First-principles data

Within LDA, the 8-formula-unit CaTiO3 perovskite supercell with 3 Zr substituted for Ti (one special quasirandom structure, stress-free, space group P1, pseudo-cubic axes ordered a ≤ b ≤ c) (remark: the same calculation in r2SCAN+rVV10 missed its lab check; the cell is polar, so this may be a frozen ferroelectric's response) is found to have a soft-mode share of the ionic permittivity along c of 0.19.